Calculated properties

Task: estimate the r2SCAN result for an O atom (bonded to 2 In, 1 Ga and 1 Zn at 1.93 to 2.39 Å) in low-density non-crystalline InGaZnO₄ (mass density 5.24 g/cm³) (pristine structure from quench run 1) (remark: such values missed their lab check; a learned potential made the glass).
Answer: ¹⁷O quadrupole coupling constant (C_Q) 2.63 MHz and η (EFG) 0.61